Simulation summary

Crystal  System  Functional  Remark  Result
amorphous InGaZnO4 generated with a cooling rate of 270 K/ps  O atom (bonded to 1 In, 1 Ga and 1 Zn; 3.78 Å from the defect) at interstitial H (charge -1; as a hydroxyl; nearest metals In at 2.7 Å, In at 2.8 Å, Ga at 3.2 Å, In at 3.5 Å and Zn at 3.5 Å)  HSE06 on r2SCAN geometries  such values missed their lab check; a learned potential made the glass; it may ionize in a larger cell; metals trap two of the electrons, and in HSE06 such forms are almost never as stable as charge +1  quadrupole coupling C_Q of ¹⁷O 4.67 MHz
vacancy-compensated Sm-doped Pca2₁ ZrO2, Sm on 6.25% of cation sites and vacancies on 1.56% of O sites  unstressed, one Zr30Sm2O63 special quasi-random structure, single-domain, long axis labelled 1, positive 3 along the polarization relative to the fluorite parent phase  DFT (PBEsol)  not checked against measurements  piezoelectric constant d33 -2.9 pm/V; piezoelectric constant d31 -1.4 pm/V; piezoelectric constant d32 -3.4 pm/V; piezoelectric constant d15 -2.9 pm/V; piezoelectric constant d24 9.9 pm/V; piezoelectric constant d33,f of a clamped film (along c) -4.49 pm/V